Calculations on the PtSe2/Al2Se3 heterobilayer with polar α-In2Se3-type Al2Se3 ((1×1)/(1×1) heterostructure, polar layer lattice-matched by strain and polarized away from the PtSe2 on its six-coordinate side) with optB86b-vdW (remark: not checked against measurements) yield a valence-band offset ΔE_v (PtSe2 minus polar layer) of 0.895 eV, a vacuum-aligned VBM of PtSe2 (vacuum taken below the polar layer) of -3.834 eV, a conduction band offset of PtSe2 relative to the polar layer of 0.603 eV and a conduction band minimum of PtSe2 relative to the vacuum level below the polar layer of -2.508 eV.
With r2SCAN+rVV10, we obtain for the ZrSe2/Al2Se3 heterobilayer with polar α-In2Se3-type Al2Se3 (ZrSe2 (1×1) on the four-coordinate face of the polar monolayer (1×1), the latter strained to match and polarized toward the interface) (remark: not checked against measurements; rough, as the gap is nearly or fully closed) a valence-band offset ΔE_v (ZrSe2 minus polar layer) of -0.823 eV, a vacuum-aligned VBM of ZrSe2 (vacuum taken below the polar layer) of -7.768 eV, a conduction band offset of ZrSe2 relative to the polar layer of -2.050 eV and a conduction band minimum of ZrSe2 relative to the vacuum level below the polar layer of -6.934 eV.